NiCu₂O₃ (#59), (100) slab, 3.9 Å thick film
functional: DFT-HSE06
remark: not the ground state
electron affinity: 4.00 eV

AuRb₂Cl (#166), (101̄0) slab, 8.1 Å thick film
functional: optB88-vdW
electron affinity: 2.65 eV

Ga3N2P (Imm2), (100) surface, 6.8 Å film
functional: r²SCAN+D3(BJ)
electron affinity: 3.71 eV

Ti₂HfGeO₈ (#71), (001) slab, 9.8 Å thick film
functional: DFT-PBEsol
electron affinity: 5.62 eV

GaBiO₃ (#14), (001) slab, 3.8 Å thick film
functional: DFT-HSE06
electron affinity: 2.03 eV

KTlCl2 (R3m), (11-20) surface, 6.5 Å film
functional: DFT-HSE06
electron affinity: 1.58 eV

BaKSb (#194), (112̄0) slab, 8.9 Å thick film
functional: DFT-HSE06
electron affinity: 2.39 eV

InSbS₄ (#10), isolated sheet, 3-layer-thick film
functional: rev-vdW-DF2
electron affinity: 6.27 eV

In₂B₂PAs₃ (#8), (010) slab, 5.6 Å thick film
functional: DFT-r2SCAN
electron affinity: 4.85 eV

α-vanadium pentoxide (#59), (100) slab, 7.1 Å thick film
functional: DFT-HSE06
electron affinity: 5.12 eV
experimental value: V2O5 (Pmmn): electron affinity = 6.46 eV

Ge3Si2C (I-4m2), (100) surface, 5.5 Å film, hydrogen-capped
functional: DFT-PBEsol
electron affinity: 3.70 eV

Ca₅SrS₆ (#12), (010) slab, 6.0 Å thick film
functional: DFT-PBEsol
electron affinity: 2.73 eV

Mo₂WS₅Te (#8), isolated sheet, 3-layer-thick film
functional: vdW-DF-cx
remark: doubtful
electron affinity: 3.72 eV

Al5AsSb4 (Imm2), (100) surface, 8.6 Å film
functional: DFT-PBEsol
electron affinity: 4.25 eV

ZrTiO4 (P-421m), (100) surface, 4.7 Å film
functional: DFT-HSE06
electron affinity: 3.56 eV

TaInOBr₄ (#5), isolated sheet, 2-layer-thick film
functional: HSEsol+SOC
electron affinity: 5.03 eV

CuGe₃As₄ (#31), (110) slab, 10.4 Å thick film
functional: DFT (LDA)
electron affinity: 4.61 eV

SrMg2O3 (Immm), (010) surface, 6.2 Å film
functional: DFT-r2SCAN
electron affinity: 1.50 eV

boron monoselenide (BSe) (#164), isolated sheet, 2-layer-thick film
functional: r²SCAN+D4
electron affinity: 2.76 eV

SrTlO2Br (P21/m), (010) surface, 6.5 Å film
functional: DFT-r2SCAN
electron affinity: 3.09 eV

HfCu₂Rb₂Te₄ (#12), (110) slab, 11.9 Å thick film
functional: DFT-r2SCAN
electron affinity: 3.49 eV

VCsCl₆ (#12), (010) slab, 6.9 Å thick film
functional: WC
electron affinity: 5.85 eV

potassium dichloroiodate (KICl₂) (#194), (112̄0) slab, 12.5 Å thick film
functional: SCAN+rVV10
electron affinity: 3.72 eV

SnGe₂SeTe₂ (#8), (010) slab, 4.2 Å thick film
functional: optB86b-vdW
electron affinity: 4.08 eV

La₂SrS₂F₄ (#139), (100) slab, 4.0 Å thick film
functional: DFT-HSE06
electron affinity: 1.79 eV

Bi₂BaO₆ (#162), (101̄1) slab, 11.1 Å thick film
functional: DFT-PBEsol
electron affinity: 5.64 eV

Mo₄WS₄Se₆, isolated sheet
functional: DFT-PBEsol
remark: doubtful
electron affinity: 3.99 eV

cesium manganese bromide (CsMnBr₃) (#194), (101̄0) slab, 19.6 Å thick film
functional: HISS
remark: not the ground state
electron affinity: 1.57 eV

Sn₂TiS₆ (#148), isolated sheet, 2-layer-thick film
functional: MVS
remark: doubtful: the cells may differ in a second way, such as a distortion that only some of them made, so their differences needn't come from the stated change
electron affinity: 6.37 eV

VRb₂Cl₃F (#71), (100) slab, 10.5 Å thick film
functional: DFT-HSE06
remark: not the ground state
electron affinity: 1.27 eV

Tl2MnSnCl6 (R-3), (11-20) surface, 3.7 Å film
functional: DFT-PBEsol
remark: not the ground state
electron affinity: 4.14 eV

ZrCa₂O₄ (#55), (100) slab, 11.4 Å thick film
functional: r²SCAN+D3(BJ)-ATM
electron affinity: 2.81 eV